Calculated properties

According to DFT (PBEsol), MgCdZn$_2$S$_4$ (Pm) has a transverse acoustic velocity v$_T$ in polycrystalline form of 2.489 km/s and a Debye characteristic temperature from elastic data of 299.9 K.
According to GFN1-xTB (tight binding), wurtzite SiC (starting from the wurtzite structure) has a transverse acoustic velocity v$_T$ in polycrystalline form of 6.721 km/s and a Debye characteristic temperature from elastic data of 987.4 K. In experiments on SiC (phase not stated), the transverse speed of sound is 7.49 km/s and the Debye temperature is 1200 K (298 K).
According to DFT (PBEsol), Mo$_3$Ni (Pm$\bar{3}$m) (remark: doubtful) has a transverse acoustic velocity v$_T$ in polycrystalline form of 2.901 km/s and a Debye characteristic temperature from elastic data of 402.4 K.
According to PBE+D3, InN (F$\bar{4}$3m) has a transverse acoustic velocity v$_T$ in polycrystalline form of 2.761 km/s and a Debye characteristic temperature from elastic data of 367.4 K. In the lab, InN (wurtzite, P63mc) shows a Debye temperature of 660 K (calorimetric, calorimetry).